B1 magnesium oxide (100) on a hexagonal beryllium oxide (10-10) substrate / r2SCAN+rVV10 with HSE06 band edges / valence offset (film less substrate) 0.48 eV / conduction offset (film less substrate) -2.42 eV
P21/m V2O5(001) on C2/m BaBiO3(20-1) / r2SCAN+rVV10 / work of separation 0.75 J/m² / shortest distance across 2.60 Å / interface dipole 3.97 eV
GaAs0.625Sb0.375/Al0.75Ga0.25As on GaAs(001) / HSE06 with spin–orbit coupling / electron barrier from the first layer into the second 0.110 eV / hole barrier from the first layer into the second 0.992 eV / calculated first layer's gap 0.859 eV / calculated second layer's gap 1.961 eV
cubic copper(I) chloride (100) on a tetragonal barium triselenide (001) substrate / r2SCAN+rVV10 with HSE06 band edges / valence offset (film less substrate) 0.35 eV / conduction offset (film less substrate) 0.86 eV
zinc-blende boron nitride (100) deposited on cubic potassium nickel trifluoride (100) / r2SCAN+rVV10 / work of separation 2.27 J/m² / shortest distance across 1.37 Å / interface dipole 0.29 eV
orthorhombic TaVO5 (010) with a cubic nickel monoaluminide (111) overlayer / r2SCAN+rVV10 with HSE06 band edges (remark: this method failed a lab check: a barrier's change between two metals on one substrate) / electron barrier 0.03 eV / hole barrier 3.47 eV
AlAs1−xPx (x = 0.6875)/AlAs1−xPx (x = 0.25) heterojunction grown on AlAs0.3125P0.6875(001) / HSE06 with spin–orbit coupling / electron barrier from the first layer into the second 0.046 eV / hole barrier from the first layer into the second -0.286 eV / calculated first layer's gap 2.094 eV / calculated second layer's gap 1.854 eV
β-Ta2N (10-10) deposited on cubic zirconium nitride (100) / r2SCAN+rVV10 / work of separation 2.84 J/m² / shortest distance across 2.20 Å / contact potential 2.14 eV